Relaxed structures from a DFT study of Si on P's site at the perfect screw dislocation in InP (F-43m)

They can include metastable forms and reference structures, such as a clean host or a free molecule. Learned potentials proposed many of the starting structures, and made any amorphous part.

The defect in the dipole's cell (In288P287Si, charge +1), relaxed in r2SCAN:
576
Lattice="22.1075 -20.4519 2.0873 21.4886 20.4519 -2.0897 0 0 16.707" pbc="T T T"
In 31.317 10.665 -1.015
P 14.401 9.699 -0.807
P 28.897 9.854 -0.792
In 14.391 7.144 -0.711
In 16.804 10.577 -0.652
P 19.254 6.367 -0.553
P 26.496 6.435 -0.605
P 21.649 9.801 -0.579
In 24.057 10.677 -0.616
P 16.802 13.137 -0.63
In 26.457 14.113 -0.638
In 21.658 7.245 -0.529
P 24.048 13.235 -0.545
In 19.204 14.014 -0.525
In 19.283 3.816 -0.391
P 19.173 16.571 -0.366
In 21.571 17.458 -0.334
In 42.294 0.406 0.023
P 21.45 20.004 -0.035
In 5.997 0.497 0.11
P 26.809 -3.782 0.401
In 14.703 -3.072 0.412
In 34.572 0.706 0.371
P 5.901 3.035 0.417
In 29.229 -2.91 0.512
In 31.445 0.656 0.508
In 37.435 3.822 0.505
P 12.349 -4.037 0.742
In 8.314 3.842 0.678
P 31.634 -7.223 0.846
In 12.286 -6.552 0.824
P 34.963 3.151 0.788
P 8.322 6.409 0.779
In 32.554 7.26 0.929
P 10.749 9.769 1.007
P 32.549 9.817 1.037
In 10.741 7.202 1.124
P 9.836 -7.232 1.19
In 34.036 -6.406 1.215
P 30.126 6.489 1.247
In 13.176 10.567 1.237
P 33.991 -3.814 1.318
In 30.121 3.957 1.277
In 27.69 10.711 1.326
P 13.229 2.883 1.375
P 15.619 6.323 1.411
P 18.023 9.749 1.448
P 27.693 13.272 1.416
In 15.579 14.011 1.432
P 11.144 -0.609 1.524
In 18.026 7.191 1.518
In 25.28 7.286 1.487
P 25.279 9.843 1.462
In 20.428 10.627 1.51
P 4.936 -3.781 1.643
In 36.396 -3.01 1.569
In 7.335 -2.872 1.566
P 27.75 3.022 1.62
In 15.629 3.766 1.576
P 22.878 6.405 1.566
P 20.417 13.184 1.561
In 22.821 14.063 1.561
P 20.501 2.96 1.728
In 22.896 3.85 1.72
P 22.783 16.617 1.736
In 27.772 0.464 1.941
P 25.399 -0.415 2.047
P 36.196 -0.44 1.989
In 13.459 0.378 2.004
P 18.214 -0.469 2.105
In 20.607 0.418 2.051
In 38.656 0.417 2.116
In 2.348 0.452 2.081
P 7.221 -0.353 2.173
P 20.77 -17.499 2.417
In 23.179 -16.608 2.417
P 23.132 -3.83 2.384
In 18.295 -3.016 2.381
In 25.537 -2.954 2.434
P 15.893 -3.887 2.526
P 38.641 2.947 2.543
In 4.701 3.872 2.521
P 23.167 -14.052 2.568
In 18.34 -13.234 2.615
In 25.577 -13.181 2.644
In 20.748 -9.814 2.614
P 20.744 -7.257 2.556
In 23.153 -6.385 2.562
P 15.92 -14.079 2.733
P 18.336 -10.679 2.672
P 25.587 -10.619 2.67
P 28.01 -7.182 2.717
In 15.9 -6.44 2.667
P 30.47 -3.765 2.72
In 11.035 -3.011 2.702
In 27.996 -9.746 2.809
P 9.544 3.12 2.838
In 13.488 -9.837 2.893
P 13.492 -7.286 2.927
In 30.434 -6.35 2.899
In 33.755 3.936 2.972
P 33.762 6.468 3.016
In 9.47 0.585 3.093
In 31.326 10.691 3.165
P 35.293 -7.327 3.281
In 8.622 -6.317 3.323
P 11.981 6.337 3.263
P 31.324 3.198 3.412
In 11.983 3.766 3.387
In 28.902 7.3 3.379
P 14.387 9.741 3.368
P 28.908 9.857 3.39
P 8.657 -3.745 3.521
In 32.843 -3.064 3.509
In 14.394 7.178 3.465
In 16.798 10.597 3.515
P 16.792 13.159 3.529
In 26.453 14.104 3.534
P 37.671 -3.872 3.625
In 31.243 0.689 3.556
P 19.248 6.346 3.621
P 26.499 6.438 3.568
In 21.651 7.234 3.646
P 21.647 9.791 3.597
In 24.053 10.67 3.562
P 24.046 13.228 3.631
P 16.858 2.908 3.711
In 26.517 3.885 3.697
In 19.199 14.029 3.651
In 40.073 -3.014 3.817
In 3.695 -2.948 3.776
P 24.124 3.002 3.819
In 19.265 3.79 3.789
P 19.166 16.587 3.811
In 21.567 17.471 3.85
P 39.976 -0.464 4.117
P 21.833 -0.443 4.147
P 28.998 -0.38 4.082
In 16.904 0.374 4.131
In 24.21 0.458 4.12
P 14.463 -0.488 4.248
P 3.513 -0.415 4.159
In 42.373 0.422 4.167
In 5.888 0.455 4.247
P 21.455 20.017 4.163
In 35.281 0.426 4.257
P 24.403 -17.455 4.484
In 19.569 -16.638 4.536
P 19.515 -3.869 4.477
In 21.915 -2.988 4.452
In 19.534 -6.421 4.642
P 26.753 -3.787 4.584
In 14.639 -3.031 4.588
P 5.929 3.017 4.594
P 19.548 -14.082 4.688
P 26.791 -14.025 4.737
In 21.96 -13.208 4.665
P 21.958 -10.65 4.706
In 24.369 -9.78 4.745
P 17.127 -7.286 4.74
P 24.368 -7.22 4.673
In 29.157 -2.916 4.69
In 37.419 3.807 4.683
In 17.13 -9.838 4.777
In 26.777 -6.35 4.773
P 33.005 -0.652 4.763
In 14.717 -13.235 4.866
In 29.202 -13.179 4.921
P 14.719 -10.69 4.942
P 29.206 -10.622 4.913
P 12.194 -3.766 4.891
P 35.016 2.922 4.901
In 8.315 3.957 4.899
P 31.64 -7.263 5.03
In 12.231 -6.357 4.994
P 8.308 6.489 4.97
In 31.63 -9.825 5.144
In 32.527 7.29 5.149
P 10.751 9.774 5.189
P 32.54 9.838 5.228
In 10.75 7.211 5.3
P 9.83 -7.198 5.372
In 34.089 -6.587 5.38
In 13.175 10.566 5.448
P 34.155 -4.061 5.465
P 30.116 6.463 5.456
In 27.678 10.708 5.499
P 13.209 2.819 5.586
In 30.08 3.912 5.586
P 15.612 6.294 5.577
P 18.022 9.738 5.607
P 25.274 9.832 5.638
P 27.674 13.262 5.595
In 15.588 13.967 5.625
In 7.353 -2.916 5.72
P 22.874 6.401 5.741
In 18.02 7.177 5.688
In 25.277 7.275 5.666
In 20.426 10.626 5.683
P 20.418 13.187 5.731
In 22.824 14.069 5.736
P 4.939 -3.795 5.817
In 36.506 -3.078 5.756
P 27.7 3.039 5.813
In 15.614 3.731 5.761
P 20.504 2.959 5.901
In 22.902 3.847 5.894
P 22.79 16.626 5.912
In 9.439 0.545 6.047
In 27.786 0.502 6.149
P 18.209 -0.482 6.202
P 36.581 -0.539 6.171
P 25.405 -0.404 6.24
In 20.593 0.413 6.188
P 7.092 -0.413 6.308
In 38.905 0.41 6.286
In 2.36 0.454 6.299
In 13.355 0.34 6.435
In 18.281 -3.024 6.54
P 20.796 -17.487 6.589
In 23.197 -16.605 6.59
P 23.123 -3.83 6.575
In 25.522 -2.943 6.633
P 23.177 -14.05 6.743
P 20.74 -7.257 6.742
In 23.148 -6.386 6.746
P 15.881 -3.901 6.658
P 38.681 2.934 6.699
In 4.704 3.873 6.674
In 18.34 -13.235 6.797
In 25.586 -13.179 6.822
P 25.582 -10.623 6.845
In 20.745 -9.813 6.797
In 15.898 -6.452 6.827
P 15.925 -14.093 6.924
P 18.334 -10.679 6.858
P 27.992 -7.214 6.888
P 30.421 -3.818 6.858
In 13.483 -9.836 7.037
In 27.996 -9.775 6.981
P 13.48 -7.284 7.025
P 32.958 -0.639 7.005
P 9.528 2.98 6.969
In 30.408 -6.382 7.064
In 11.04 -3.122 7.134
In 33.728 3.808 7.083
P 33.763 6.371 7.162
In 32.852 -3.167 7.437
P 11.963 6.322 7.436
In 31.311 10.679 7.358
P 35.286 -7.33 7.527
In 8.601 -6.339 7.515
In 11.931 3.759 7.54
P 14.404 9.683 7.533
P 11.144 -0.607 7.613
P 31.331 2.998 7.602
In 14.391 7.131 7.636
In 28.879 7.323 7.553
P 28.891 9.869 7.568
P 8.607 -3.783 7.734
In 16.81 10.553 7.69
In 24.056 10.676 7.738
P 16.816 13.106 7.701
In 26.456 14.111 7.717
P 37.689 -3.929 7.849
P 19.254 6.365 7.8
P 26.488 6.434 7.753
In 21.659 7.241 7.825
P 21.648 9.799 7.774
P 24.046 13.234 7.809
In 19.205 14.014 7.831
P 16.89 2.923 7.894
In 26.501 3.88 7.916
In 40.077 -3.032 8.014
In 3.704 -2.935 7.951
P 24.106 3 8.006
In 19.286 3.813 7.965
P 19.174 16.572 8.001
In 21.568 17.463 8.031
In 35.159 0.362 8.108
P 21.776 -0.44 8.325
P 28.913 -0.427 8.275
In 17.112 0.397 8.307
In 24.163 0.453 8.29
P 14.775 -0.532 8.401
P 40.017 -0.487 8.369
P 3.577 -0.399 8.363
In 42.389 0.42 8.385
P 21.422 20.004 8.384
In 5.985 0.493 8.473
In 31.242 0.56 8.52
In 21.889 -2.986 8.631
P 24.408 -17.449 8.665
In 19.589 -16.626 8.709
P 19.487 -3.865 8.654
In 21.968 -13.206 8.838
In 19.515 -6.42 8.821
P 26.756 -3.809 8.76
In 14.706 -3.071 8.767
P 5.896 3.032 8.776
In 37.405 3.757 8.821
P 19.56 -14.076 8.863
P 26.798 -14.022 8.916
P 21.961 -10.652 8.883
In 24.37 -9.784 8.924
P 17.104 -7.284 8.92
P 24.365 -7.228 8.851
In 26.773 -6.364 8.948
In 29.165 -2.936 8.864
In 14.693 -13.239 9.038
In 17.109 -9.841 8.956
P 35.006 2.827 9.016
In 8.31 3.834 9.034
In 29.202 -13.158 9.134
P 14.689 -10.679 9.117
P 29.21 -10.603 9.103
P 12.35 -4.034 9.096
P 8.316 6.4 9.136
P 31.635 -7.242 9.202
In 12.286 -6.549 9.182
In 31.639 -9.811 9.328
In 32.549 7.25 9.298
P 10.741 9.749 9.366
P 32.55 9.81 9.398
In 10.736 7.185 9.48
P 9.835 -7.22 9.551
In 34.04 -6.424 9.561
P 34.018 -3.834 9.642
P 30.114 6.505 9.613
In 13.174 10.525 9.58
P 13.227 2.882 9.729
In 30.123 3.974 9.681
In 27.686 10.712 9.689
P 15.617 6.32 9.764
In 25.278 7.285 9.848
P 18.019 9.744 9.804
P 25.276 9.842 9.817
P 27.692 13.273 9.773
In 15.588 13.918 9.772
In 36.448 -3.074 9.91
In 7.331 -2.872 9.922
P 11.143 -0.608 9.877
In 15.628 3.763 9.93
P 22.876 6.402 9.923
In 18.025 7.186 9.872
In 20.424 10.622 9.863
P 20.413 13.18 9.917
In 22.818 14.059 9.917
P 4.933 -3.783 10
P 27.747 3.017 9.983
P 20.502 2.96 10.088
In 22.898 3.846 10.085
P 22.777 16.613 10.098
P 36.339 -0.517 10.199
In 27.707 0.454 10.332
P 25.342 -0.422 10.418
In 13.458 0.377 10.357
In 20.611 0.417 10.422
In 38.735 0.389 10.429
P 18.217 -0.469 10.467
P 7.214 -0.354 10.533
In 2.325 0.447 10.469
P 23.115 -3.838 10.744
In 18.294 -3.017 10.74
P 20.802 -17.485 10.768
In 23.202 -16.597 10.772
In 25.517 -2.957 10.802
P 23.177 -14.044 10.922
P 20.735 -7.265 10.913
In 23.142 -6.392 10.921
P 15.892 -3.889 10.881
P 38.647 2.924 10.869
In 4.693 3.866 10.882
In 18.328 -13.253 10.967
In 25.585 -13.178 10.998
P 18.329 -10.695 11.027
P 25.587 -10.618 11.023
In 20.739 -9.823 10.971
In 15.9 -6.442 11.023
P 30.478 -3.768 11.043
P 15.915 -14.13 11.079
P 28.007 -7.187 11.068
In 11.035 -3.009 11.055
In 27.996 -9.747 11.162
In 30.429 -6.346 11.243
P 9.541 3.117 11.194
In 33.793 3.792 11.215
In 13.486 -9.841 11.251
P 13.492 -7.289 11.283
P 33.786 6.358 11.324
In 9.467 0.583 11.446
In 31.266 0.607 11.433
In 31.324 10.691 11.518
P 35.292 -7.38 11.614
P 11.978 6.331 11.62
In 8.62 -6.312 11.681
P 31.36 3.13 11.737
In 11.98 3.761 11.743
In 28.904 7.299 11.747
P 14.382 9.732 11.726
In 32.873 -3.057 11.809
In 14.392 7.171 11.822
P 28.907 9.857 11.751
P 37.7 -3.985 11.94
P 8.658 -3.742 11.876
P 26.5 6.439 11.928
In 16.795 10.582 11.879
In 24.05 10.668 11.917
P 16.784 13.142 11.902
In 26.453 14.102 11.89
P 19.244 6.348 11.98
In 21.648 7.233 12.001
P 21.644 9.79 11.952
P 24.045 13.224 11.984
In 19.19 14.017 12.007
In 3.69 -2.953 12.136
P 16.855 2.91 12.068
In 19.263 3.792 12.146
In 26.526 3.883 12.055
In 40.054 -3.032 12.185
P 24.132 3.001 12.185
P 19.149 16.576 12.177
In 21.551 17.461 12.211
In 35.284 0.413 12.325
P 29.058 -0.354 12.398
P 3.506 -0.421 12.531
P 21.845 -0.44 12.522
In 16.903 0.375 12.488
In 24.23 0.457 12.516
P 21.41 20.006 12.534
P 14.462 -0.488 12.603
P 39.824 -0.49 12.569
In 42.261 0.398 12.578
In 5.882 0.453 12.609
P 24.396 -17.458 12.849
P 19.516 -3.871 12.836
In 21.915 -2.987 12.816
P 33.024 -0.621 12.838
In 19.565 -16.642 12.875
P 26.776 -3.78 12.932
In 14.638 -3.031 12.942
P 19.55 -14.086 13.038
In 21.96 -13.208 13.016
P 24.374 -7.217 13.026
In 19.531 -6.424 13
In 29.181 -2.875 13.006
P 5.924 3.014 12.953
In 37.416 3.796 13
P 26.783 -14.031 13.095
P 21.96 -10.65 13.061
In 17.125 -9.849 13.13
In 24.371 -9.777 13.099
P 17.125 -7.295 13.095
In 26.785 -6.341 13.125
In 14.713 -13.264 13.2
P 12.194 -3.767 13.245
P 35.043 2.864 13.211
In 29.193 -13.189 13.278
P 14.717 -10.714 13.291
P 29.191 -10.635 13.268
In 12.23 -6.358 13.347
In 8.311 3.955 13.256
P 8.305 6.487 13.326
P 31.613 -7.292 13.373
In 32.54 7.25 13.445
In 31.611 -9.847 13.499
P 10.746 9.772 13.544
P 32.545 9.807 13.56
P 9.83 -7.198 13.726
In 34.07 -6.678 13.71
In 10.746 7.21 13.656
P 34.108 -4.182 13.756
P 30.137 6.42 13.801
In 13.172 10.561 13.809
P 13.208 2.82 13.941
In 30.131 3.853 13.885
P 15.609 6.299 13.937
In 27.678 10.708 13.856
In 36.467 -3.269 14.018
In 18.016 7.182 14.048
In 25.276 7.276 14.02
P 18.017 9.742 13.976
P 25.273 9.833 13.993
In 20.424 10.624 14.038
P 27.675 13.261 13.951
In 15.571 13.969 13.994
In 7.356 -2.917 14.073
In 15.612 3.735 14.117
P 22.873 6.404 14.096
P 20.417 13.183 14.085
In 22.824 14.064 14.088
P 4.944 -3.798 14.17
P 27.733 3.042 14.166
In 22.901 3.851 14.247
P 20.504 2.961 14.256
P 22.795 16.62 14.26
P 36.187 -0.763 14.428
In 9.446 0.546 14.399
In 27.92 0.512 14.502
P 18.21 -0.481 14.559
P 25.504 -0.385 14.615
In 20.594 0.415 14.551
P 7.103 -0.414 14.659
In 2.326 0.449 14.657
In 38.603 0.352 14.739
In 13.353 0.341 14.789
P 20.758 -17.502 14.949
In 23.169 -16.617 14.949
P 23.149 -3.82 14.93
In 18.28 -3.023 14.896
P 15.881 -3.903 15.012
In 25.554 -2.929 14.982
Si 33.906 -0.764 14.981
In 4.692 3.871 15.028
P 23.168 -14.058 15.098
In 18.34 -13.24 15.147
P 20.75 -7.254 15.097
In 23.159 -6.378 15.1
P 38.592 2.904 15.069
In 25.578 -13.177 15.178
P 18.338 -10.683 15.212
P 25.588 -10.616 15.199
In 20.748 -9.812 15.151
P 28.023 -7.184 15.237
In 15.896 -6.455 15.179
P 30.499 -3.738 15.196
P 15.928 -14.103 15.267
In 28.003 -9.752 15.335
P 9.532 2.981 15.322
In 13.482 -9.845 15.38
P 13.48 -7.291 15.376
In 30.445 -6.32 15.405
In 33.743 3.838 15.387
In 11.04 -3.122 15.487
P 33.77 6.395 15.487
In 32.962 -3.096 15.748
P 11.965 6.328 15.791
P 35.271 -7.337 15.887
In 8.601 -6.34 15.868
P 31.384 2.939 15.93
In 11.933 3.763 15.895
In 28.896 7.305 15.885
P 11.145 -0.608 15.968
P 8.609 -3.784 16.087
P 37.631 -3.922 16.208
P 16.888 2.925 16.247
In 3.708 -2.937 16.3
In 26.508 3.882 16.25
In 40.029 -3.056 16.371
P 24.114 3.001 16.354
In 24.198 0.454 16.633
P 39.886 -0.507 16.74
P 3.592 -0.4 16.695
P 21.802 -0.434 16.676
P 29.149 -0.375 16.654
In 17.106 0.399 16.658
P 14.771 -0.533 16.753
P 24.391 -17.454 17.02
P 19.496 -3.86 17.005
In 21.9 -2.98 16.98
In 19.534 -16.668 17.066
P 19.538 -14.106 17.218
In 21.951 -13.222 17.191
P 21.961 -10.66 17.236
P 24.384 -7.219 17.203
In 19.521 -6.415 17.172
P 26.793 -14.023 17.27
In 17.114 -9.835 17.306
In 24.372 -9.781 17.276
P 17.109 -7.278 17.272
In 26.797 -6.346 17.295
In 14.704 -13.23 17.376
In 29.197 -13.153 17.486
P 14.693 -10.671 17.466
P 29.21 -10.596 17.456
In 31.638 -9.796 17.677
